DFT results

AM05 gives Hf3Ti3MoW2Cu3 (Imm2, orthorhombic) (remark: doubtful: it includes the strain energy of another functional's geometry) a mixing enthalpy with respect to F-43m HfTiMoCu and F-43m HfTiWCu of -1.02 meV/atom.